Computed values

formula, symmetry, system, theory, dilute heat of solution of Hg [eV], mercury solution energy E_sol at saturation [eV], lattice volume change per dissolved mercury atom [Å^3]
HfTa₅C₅, "C2/m, monoclinic", Hg at infinite dilution, r2SCAN, 4.24, 4.24, 5.9
marcasite-type RuN₂, -, Hg at infinite dilution, r2SCAN, 3.10, 3.10, 7.5
HfTa₅C₆, "C2/m, monoclinic", Hg at infinite dilution, r2SCAN, 5.90, 5.90, 6.5
Ti₂SiC, "P6₃/mmc, hexagonal", Hg at infinite dilution, r2SCAN, 0.85, 0.85, 8.8
Nb₂C, "Pnma, orthorhombic", Hg at infinite dilution, r2SCAN, 3.30, 3.30, 3.4
Zr6Ga2C, P21/c, dilute Hg solute, r2SCAN, -0.23, 0.63, 5.6
Nb₅N₆, "P6₃/mcm, hexagonal", Hg at infinite dilution, r2SCAN, 4.41, 4.41, 6.0
Hf₃Co, "Cmcm, orthorhombic", Hg at infinite dilution, r2SCAN, 0.39, 0.89, -2.9